Simulation summary

Q: What does r2SCAN+rVV10 give for a single Fe adatom on 1L-MoS2?
A: The d_min(adatom–S) at the saddle point of the lowest-energy hopping path is 2.09 Å, the transition-state height above the clean surface's topmost atom, for the lowest-barrier hop is 1.17 Å, the Bader charge at the transition state for the most favourable hop is 0.72 e and the adatom spin moment magnitude (Hirshfeld) at the lowest-barrier hopping saddle point is 2.52 Bohr magnetons.